crystal, system, functional, remark, result
a-HfO₂ with an OH site density of 6.7 sites/nm², "reaction MoO2Cl2 → MoO2Cl* + Cl* at a full inhibitor layer of bis(dimethylamino)dimethylsilane (bound by SiMe2(NMe2)2 + H* → SiC4H12N* + C2H7N; 1.7 per nm²), slab cell with a surface area of 1.19 nm²", rev-vdW-DF2//r²SCAN+rVV10, not checked against measurements; in the adsorbed product the ligand only bridges to the surface; one patch of a glass that a learned potential made, reaction energy from the separated reactants to the adsorbed products -1.21 eV
bare (110) face of tungsten, "reaction MoO2Cl2 → MoOCl2* + O* at a full inhibitor layer of aniline (bound by aniline → C6H6N* + ½ H2; 2.7 per nm²), slab cell with a surface area of 1.48 nm²", optB88-vdW//r²SCAN+rVV10, not checked against measurements; other bonds change too, reaction energy from the separated reactants to the adsorbed products -2.66 eV
"TiN(111) covered by a complete O layer continuing the N sublattice, with H on one third of the O atoms", "reaction O-H* + Hf(MeCp)2Me(OMe) → O-Hf(MeCp)2Me* + MeOH (Hf(MeCp)2Me(OMe) = methoxo(methyl)bis(methylcyclopentadienyl)hafnium), slab cell with a surface area of 1.62 nm²", optB88-vdW//r²SCAN+rVV10, not checked against measurements, "reaction energy from the separated reactants to the adsorbed products -0.70 eV; E(separated products) − E(separated reactants) 0.12 eV; ΔE_rxn (separated reactants → separated products, surface annealed) -0.09 eV; product desorption energy 0.82 eV"
bare (0001) face of cobalt, "reaction Ru(tmm)(CO)3 → Ru(tmm)(CO)3* (between the inhibitors; Ru(tmm)(CO)3 = tricarbonyl(trimethylenemethane)ruthenium) at a full inhibitor layer of trimethoxy(propyl)silane (bound by Si(nPr)(OMe)3 → SiC6H15O3* + ½ H2; 1.4 per nm²), slab cell with a surface area of 1.47 nm²", optB88-vdW//r²SCAN+rVV10, not checked against measurements, reaction energy from the separated reactants to the adsorbed products -2.12 eV
bare (0001) face of ruthenium, "reaction Al(iBu)3 → Al(iBu)2* + iBu* (Al(iBu)3 = triisobutylaluminium) at a full inhibitor layer of aniline (bound by aniline → C6H6N* + ½ H2; 1.9 per nm²), slab cell with a surface area of 1.57 nm²", optB88-vdW//r²SCAN+rVV10, not checked against measurements, reaction energy from the separated reactants to the adsorbed products -0.99 eV
a-SiO₂ (F coverage: 4.1 nm⁻²), "reaction RuCp2 → Ru(C5H5)* + C5H5* (opening one of the surface's Si-O bonds; RuCp2 = bis(cyclopentadienyl)ruthenium), slab cell with a surface area of 1.45 nm²", ωB97M-V//r²SCAN+rVV10, not checked against measurements; one patch of a glass that a learned potential made; the slab has a lower form, reaction energy from the separated reactants to the adsorbed products 2.62 eV
bare (111) face of copper, "reaction C4H7O2* + H2O → nPrCOOH + OH* at a full inhibitor layer of butanoic acid (bound by nPrCOOH → C4H7O2* + ½ H2; 6.1 per nm²), slab cell with a surface area of 1.48 nm²", r²SCAN+rVV10, this method missed its lab check on layers' densities and losses, "reaction energy from the separated reactants to the adsorbed products 0.04 eV; E(separated products) − E(separated reactants) 0.94 eV; ΔE_rxn (separated reactants → separated products, surface annealed) 0.47 eV; product desorption energy 0.90 eV"
β-Si₃N₄(0001) surface terminated with 6.0 OH nm⁻² and 6.0 NH nm⁻², "reaction O-H* + Si(nPr)(OMe)3 → O-Si(nPr)(OMe)2* + MeOH (Si(nPr)(OMe)3 = trimethoxy(propyl)silane), slab cell with a surface area of 1.50 nm²", optB88-vdW//r²SCAN+rVV10, not checked against measurements; the slab has a lower form, reaction energy from the separated reactants to the adsorbed products -0.98 eV; E(separated products) − E(separated reactants) -0.84 eV; product desorption energy 0.14 eV
bare Mo(110), "reaction [O]* + MoOF4 → F* + [O]MoOF3* at a full inhibitor layer of acetic acid (bound by AcOH → C2H3O* + O* + ½ H2; 3.9 per nm²), 1.54 nm² cell", r²SCAN+rVV10, not checked against measurements, reaction energy from the separated reactants to the adsorbed products -2.25 eV
"hydroxylated hexagonal La2O3(0001), with 10.0 OH per nm²", "reaction HfCp(NMe2)3 → Hf(C5H5)(NMe2)2* + NMe2* (HfCp(NMe2)3 = (cyclopentadienyl)tris(dimethylamido)hafnium), 1.20 nm² cell", r²SCAN+rVV10, "not checked against measurements; the slab has a lower form; the surface has many forms, and lower ones may exist", reaction energy from the separated reactants to the adsorbed products -2.06 eV
"amorphous MoO3 with 4.1 OH per nm² (a model of molybdenum's native oxide), carrying the product of O-H* + Ru(EtCp)2 → O-Ru(EtCp)* + EtCpH", "reaction Ru(EtCp)* + H2 → RuH(EtCp)* + H* (with that H on an atom that held the fragment), slab cell with a surface area of 1.46 nm²", rev-vdW-DF2//r²SCAN+rVV10, not checked against measurements; one patch of a glass that a learned potential made; the reference surface relaxed to a lower form, reaction energy from the separated reactants to the adsorbed products -0.02 eV
a-WO₃ with 4.1 OH/nm² (W native oxide model), "reaction [C4H9O3P]H* + Hf(NMe2)4 → [C4H9O3P]Hf(NMe2)3* + HNMe2 (Hf(NMe2)4 = tetrakis(dimethylamido)hafnium) at a full inhibitor layer of butylphosphonic acid (bound by BuPO3H2 + OH* → PC4H10O3* + H2O; 1.4 per nm²), slab cell with a surface area of 1.46 nm²", r²SCAN+rVV10, "not checked against measurements; may be too low, as electrons probably enter the slab's coarsely sampled conduction band; one patch of a glass that a learned potential made", reaction energy from the separated reactants to the adsorbed products -2.22 eV; E(separated products) − E(separated reactants) -1.49 eV